Computed values

W3NbS2Se6 (space group P3m1) by GFN1-xTB (tight binding) => density of states within about 0.4 eV of the Fermi level 0.368 states/eV per atom